First-principles data

With DFT (LDA), we obtain for LaY3N4 (Pm-3m, #221) (remark: doubtful: it includes the strain energy of another functional's geometry) an energy of mixing from LaN and YN in the Fm-3m structure of 76.22 meV/atom.
Calculations on ZnCd2WN4 (Pc, #7) with DFT-r2SCAN yield a mean distance from Zn to its 4 nearest neighbours of 2.032 Å and a mean distance from Cd to its 4 nearest neighbours of 2.272 Å.
With rigid-ion Morse (force field), we obtain for Zr3TiO8 (C222, #21) a volume of 13.6 Å³/atom.
With RPBE, we obtain for the FeSi-type MnSi (001) surface (d_slab = 4.5 Å) (remark: doubtful: it includes the strain energy of another functional's geometry) a surface energy of 1.85 J/m2.
Calculations on a sheet of HfSSe (Cm) (1 layer) with DFT-PBE yield an ionization energy of 6.08 eV.
Calculations on neutral V_{La} in LaZn3Si2 (P6/mmm, #191) (36-atom supercell, referenced to the pure elements) with PET-OMat-S (machine-learned potential) yield a formation energy of 3.24 eV.
With DFT-PBEsol, we obtain for the (010) surface of HfTa3 (Cmmm) (4.7 Å film) a density of states within about 0.2 eV of the Fermi level of 1.755 states/eV per atom.
Calculations on C_{N} (next to 2 In, 3 Sc and 1 Y) in YSc2InN4 (I-4m2, #119) (1/16 substitution) with revPBE (remark: doubtful) yield a net spin moment of the cell of 0.481 μB and a largest spin moment on one atom of 0.183 μB.
Calculations on the Cd3SeTe2 (010) surface (Imm2, #44) (d_slab = 20.6 Å) with HSE06@PBE yield a computed band gap of 1.49 eV.
Calculations on the (11-20) surface of BGaAlSb3 (P3m1) (4.1 Å film) with DFT-PBEsol yield a surface energy of 0.45 J/m2.
With DFT-PBEsol, we obtain for the WMoSi2 (10-10) surface (P-3m1, #164) (d_slab = 5.4 Å) a work function of 4.62 eV.
Calculations on the Cd5SeTe4 (010) surface (R3m, #160) (d_slab = 9.3 Å) with DFT-r2SCAN yield an ionization energy of 5.66 eV.
Calculations on a 2D sheet of PtSSe with DFT-PBE (remark: doubtful) yield an ionization energy of 5.60 eV.
With r2SCAN+rVV10, we obtain for neutral V_{Ge} in Ge2Sc2Te5 (P-3m1, #164) (36-atom supercell, referenced to the pure elements) a formation energy of 0.12 eV.
Calculations on Ti_{Hf} in HfTaNbC3 (P-3m1, #164) (1/6 substitution) with WC (remark: doubtful: it includes the strain energy of another functional's geometry) yield a substitution energy of 0.31 eV.
Calculations on the NaLaCd4P4 (100) surface (P2/m, #10) (d_slab = 21.0 Å) with HSE06@PBE yield a computed smallest direct gap of 1.546 eV.
With PET-MAD-S 1.6 (machine-learned potential), we obtain for Pb2SSe (R-3m, #166) a volume of 28.1 Å³/atom.
In the lab, SiO2 (P3221) shows a = 4.914, c = 5.405 Å (α-quartz). With DFT-r2SCAN, we obtain for low quartz (SiO2) a lattice constant a of 4.925 Å and a lattice constant c of 5.422 Å.
With DFT (LDA), we obtain for the TaVO5 (010) surface (P2_1/m, #11) (d_slab = 9.3 Å) (remark: doubtful: it includes the strain energy of another functional's geometry) a surface energy of 0.90 J/m2.
When undoped CdSnO3 (perovskite) is measured, the band gap is 3.0 eV. Calculations on neutral V_{O} (next to 1 Cd and 2 Sn) in CdSnO3 (C2/m, #12) (calculated in a cell of 30 atoms) with DFT-PBE yield a computed widest gap near the Fermi level of 1.057 eV and a computed gap between filled and empty levels of 1.057 eV.
When NaBr (Fm-3m) is measured, the band gap is 7.5 eV (rock-salt, approximate). Calculations on B1 NaBr with SCAN yield a computed smallest direct gap of 4.804 eV.
With DFT-PBE, we obtain for pyrite FeS2 a computed smallest direct gap of 0.335 eV.
Calculations on the (110) surface of SrCaOsH6 (F-43m) (7.8 Å film) with DFT-r2SCAN yield a surface energy of 0.83 J/m2.
Calculations on In_{Si} (next to 6 Ni and 3 Pd) in Pd3Ni3GeSi2 (P-6, #174) (16.7% In-doped) with DFT-PBEsol yield a lattice constant a of 6.143 Å, a lattice constant c of 3.579 Å, a mean distance from the doped site to its 9 nearest neighbours of 2.534 Å and a change in volume per atom of 3.139 %.
With DFT-PBE, we obtain for TiVSiGe (Pmm2, #25) a formation energy of -0.34 eV/atom.
Calculations on PbSi5 (C2/m, #12) with DFT-PBEsol yield a formation energy of 0.19 eV/atom.
Calculations on Hf4ZrSe10 (C2/m, #12) with r2SCAN+D3(BJ) (remark: doubtful) yield a mean electron effective mass of 0.51 m_e.
Calculations on a 2D sheet of Sn3S4Se2 (Cm, #8) (1L) with HSE06@PBE yield a computed smallest direct gap of 1.727 eV.
Calculations on YSc2N3 (I4/mmm, #139) with PET-OMAD-S+D3(BJ) (machine-learned potential) yield a shear modulus (Hill average) of 153.6 GPa, a Young's modulus (Hill average) of 363.9 GPa, an elastic constant C11 of 395.5 GPa, an elastic constant C12 of 105.8 GPa, an elastic constant C13 of 77.98 GPa and an elastic constant C33 of 417.6 GPa.
Calculations on the NiCu3 (11-20) surface (R-3m, #166) (d_slab = 3.7 Å) with MACE-MPA-0 (machine-learned potential) yield a surface energy of 1.74 J/m2.
Calculations on TiZrN2 (R-3m) with PW91 yield a density of states within about 0.4 eV of the Fermi level of 0.409 states/eV per atom.
With DFT-PBE, we obtain for the InGaAsSb (11-20) surface (R3m, #160) (d_slab = 6.4 Å) an ionization energy of 4.73 eV.